| Formula | System | Theory | Remark | Result |
|---|---|---|---|---|
| Si(110), with one H on each top Si atom | etch step (*Si)(*SiH)2Si• + CCl4(g) → (*Si)(*SiH)2SiCl + CCl3(g) (the dangling bond taking Cl from CCl4), 1.25 nm² cell | r2SCAN+rVV10 | - | new Si-Cl bond length in the product 2.09 Å |
| SiO<sub>2</sub>(101) (α-cristobalite) with 4.9 F nm⁻² | etch step (*O)2SiF2 + Cl(g) → (*O)SiClF2 + *O• (Cl• breaking the Si-O back bond, from the Si side; once the site has reacted with 1 HF), 1.63 nm² supercell | r2SCAN+rVV10 | - | new Si–Cl bond length in the product 2.01 Å |
| Si0.5Ge0.5(100)-(2×1), with one H on each dimer atom | etch step (*GeH)(*Si)2SiH + HCl(g) → (*Si)2SiHCl + *GeH2 (HCl breaking the Si-Ge dimer bond), at the Si that starts bonded to H at 1.49, Si at 2.35, Si at 2.36 and Ge at 2.46 Å, whose 2.46 Å bond breaks, 1.22 nm² cell | r2SCAN+rVV10 | one random arrangement of the alloy | new Si-Cl bond length in the product 2.07 Å; new Ge-H bond length in the product 1.53 Å |